Computed values

HSE06-D3(BJ)//r2SCAN+rVV10 predicts that the reaction C8H11O3Si* + H2O → C8H12O3Si + OH* at a full inhibitor layer of trimethoxy(phenyl)silane (bound by SiPh(OMe)3 + H* → SiC8H11O2* + CH4O; 2.5 per nm²) on amorphous HfO2 with 6.7 OH per nm² (1.19 nm² cell) (remark: r2SCAN+rVV10 missed its lab check on layers' densities and losses; a higher saddle may lie on the way; an unconfirmed saddle; one patch of a glass that a learned potential made) has an activation barrier (from the adsorbed state) of 1.12 eV and a transition-state energy (relative to the separated reactants) of 0.50 eV.